Simulation summary

We ran r2SCAN+U+rVV10 on the CrF8In2Ti(010) surface [P-1] (top layer a half layer of In, then 2 F) and found that its calculated surface band gap is 1.77 eV.
We ran r2SCAN meta-GGA on the F7Rb3Ti(100) surface [P4/mbm] (top layer Rb, then F) and found that its calculated surface band gap is 3.58 eV.
We ran r2SCAN meta-GGA on the AgFSSr(102) surface [P4/nmm] (top layer AgF, then S) and found that its calculated surface band gap is 1.20 eV.
When the Ge2O6Zr(11-1) surface [C2/c] (top layer O, then Ge) is calculated with r2SCAN meta-GGA, the calculated surface band gap is 4.19 eV.
When the C6LaN9(010) surface [Cmcm] (top layer N, then 2 C) is calculated with r2SCAN meta-GGA, the calculated surface band gap is 3.91 eV.
We ran r2SCAN meta-GGA on the AgO8S2Sc(10-1) surface [C2/m] (top layer 2 O, then 2 O and S) and found that its calculated surface band gap is 3.62 eV.
We ran r2SCAN+rVV10 on the (010) surface of AgGaTeS [Cc] (ending in GaS over Te) and found that its calculated surface band gap is 1.09 eV.
When the (1-11) surface of C18H20Cu2I2N2O4S2 [P-1] (ending in half a plane of H2I2 over H) is calculated with r2SCAN+rVV10, the calculated surface band gap is 0.29 eV.
When the (010) surface of Hf3TiO8 [P-1] (ending in 2 O over 2 O and 2 Hf) is calculated with r2SCAN meta-GGA, the calculated surface band gap is 3.11 eV.
When the (110) surface of Ge3N4 [I-43d] (ending in half a plane of Ge over Ge and N) is calculated with r2SCAN meta-GGA, the calculated surface band gap is 1.99 eV.
We ran r2SCAN+rVV10 on the BBa3PS7(001) surface [Pnma] (top layer 2 S, then P) and found that its calculated surface band gap is 2.41 eV.
When the F6IrNi(0001) surface [P-31c] (top layer a half layer of Ni, then 3 F) is calculated with r2SCAN meta-GGA, the calculated surface band gap is 0.26 eV.
We ran r2SCAN meta-GGA on the CdP2(010) surface [Pna21] (top layer P, then Cd) and found that its calculated surface band gap is 0.34 eV.
When the 2H-CuInO2(10-11) surface (top layer a half layer of In, then O) is calculated with r2SCAN meta-GGA, the calculated surface band gap is 0.00 eV.
We ran r2SCAN+rVV10 on the HgKS3Sb(111) surface [C2/c] (top layer S, then Hg) and found that its calculated surface band gap is 1.93 eV.
When the ordered Hg0.5Zn0.5Te(110) surface [Pmc21] (top layer HgZnTe2, then HgZnTe2) is calculated with r2SCAN+rVV10, the calculated surface band gap is 0.55 eV.
We ran r2SCAN+U on the Ca2CoO6Sb(010) surface [P21/c] (top layer 2 O, then Ca) and found that its calculated surface band gap is 1.20 eV.
When the CaMn2P2(0001) surface [P-3m1] (top layer a half layer of Ca, then P) is calculated with r2SCAN meta-GGA (remark: The ionisation energy lies outside the usual range, so it may be wrong), the calculated surface band gap is 0.42 eV.
We ran r2SCAN+rVV10 on the FIO2(001) surface [P212121] (top layer O, then F) and found that its calculated surface band gap is 3.39 eV.
We ran r2SCAN+rVV10 on the In2Sb4SnZn(101) surface [I-42m] (top layer a half layer of Zn, then Sb) and found that its calculated surface band gap is 0.11 eV.
We ran r2SCAN+rVV10 on the (103) surface of V2O5 [Pnma] (ending in 2 O (out of VO2) over O (out of VO2), O, O, V, V, VO (out of VO2), V (out of VO2) and 2 O) and found that its calculated surface band gap is 1.32 eV.
We ran r2SCAN meta-GGA on the BiO11Sr2V3(10-1) surface [P-1] (top layer O, then O, O, SrO, SrVO, BiVO2 and V) and found that its calculated surface band gap is 2.91 eV.
We ran r2SCAN meta-GGA on the O6ScY3(14-50) surface [R-3] (top layer O, then Y3O5) and found that its calculated surface band gap is 3.01 eV.
We ran r2SCAN meta-GGA on the double perovskite Ba2InO6Ta(111) surface (top layer a half layer of In, then BaO3) and found that its calculated surface band gap is 1.37 eV.
We ran r2SCAN+rVV10 on the In2Te5(20-1) surface [C2/m] (top layer Te, then Te and In) and found that its calculated surface band gap is 0.82 eV.
When the antifluorite Li2Se(110) surface [Fm-3m] (top layer Li2Se, then Li2Se) is calculated with r2SCAN meta-GGA, the calculated surface band gap is 3.48 eV.
We ran r2SCAN meta-GGA on the (101) surface of ZrGeO4 [I41/amd] (ending in Zr over 2 O) and found that its calculated surface band gap is 4.20 eV.
We ran r2SCAN+rVV10 on the BiFSe2Sr(112) surface [P4/nmm] (top layer Se (out of SrSe), then Bi, a half layer of F, Se, Sr (out of SrSe) and SrSe) and found that its calculated surface band gap is 0.84 eV.
We ran r2SCAN meta-GGA on the AuS4V2(010) surface [Imm2] (top layer a half layer of Au, then 2 S) and found that its calculated surface band gap is 0.00 eV.
When the ordered Hf0.5Ti0.5O2(010) surface [P2/c] (top layer 2 O, then Hf) is calculated with r2SCAN meta-GGA, the calculated surface band gap is 3.54 eV.
When the MnO6Sr2Ti(111) surface [Fm-3m] (top layer a half layer of Mn, then SrO3) is calculated with r2SCAN+U, the calculated surface band gap is 1.04 eV.
We ran r2SCAN+rVV10 on the (100) surface of BaGaAlTe4 [P4/nbm] (ending in 2 Te over BaGaAl) and found that its calculated surface band gap is 1.30 eV.